DFT results

crystal & case & method & remark & result \\
\hline
the reaction CHCHCCH* + O* → CHCCHC* + OH* on Ru(10-15) & - & harmonic transition-state theory on r²SCAN+rVV10//rev-vdW-DF2 & the same calculation in rev-vdW-DF2 missed its lab check on barriers & log10 of the forward reaction rate per site in s⁻¹ at unit coverages and 200 °C -0.7; log10 of the forward reaction rate per site in s⁻¹ at unit coverages and 300 °C 1.7; log10 of the forward reaction rate per site in s⁻¹ at unit coverages and 400 °C 3.4; log10(k$_{rev}$/s⁻¹) at 300 °C, per site at unit coverages 3.2 \\
amorphous Si$_3$N$_4$ with surface densities of 4.3 NH$_2$ and 4.3 NH per nm² & reaction N-H* + RuCp2 → N-Ru(C5H5)* + CpH (RuCp2 = bis(cyclopentadienyl)ruthenium) at a full inhibitor layer of acetic acid (bound by AcOH + NH2* → C2H3O2* + NH3; 4.3 per nm²), less one molecule per cell,, surface cell area 1.16 nm² & r²SCAN+rVV10 & one patch of a glass that a learned potential made; the slab has a lower form & transition-state H–C distance (reacting atoms) 1.33 Å; transition-state Ru–N distance (reacting atoms) 2.25 Å; transition-state N–H distance (reacting atoms) 1.39 Å; shortest of 5 reacting Ru–C distances in the TS geometry 2.40 Å; d(Ru–C)_TS, longest of 5 reacting pairs 3.64 Å \\
gas-phase dissociative ionization e⁻ + nBuSH → nBu⁺ (rearranged) + SH + 2 e⁻ & parent molecule: 1-butanethiol & PBE0-D3(BJ)//ωB97X-D3(BJ) & not checked against measurements & E$_{th}$ (thermochemical, 0 K) 10.12 eV \\
HNMe2 adsorbed on Si(111), with one Cl on each top Si atom & non-dissociative adsorption, θ = 0.87 nm⁻² & r²SCAN+rVV10 & - & surface distortion energy 0.00 eV; adsorbate distortion energy 0.00 eV; ΔE$_{int}$ of the deformed adsorbate and slab -0.26 eV; nonlocal vdW term of the adsorption energy -0.16 eV \\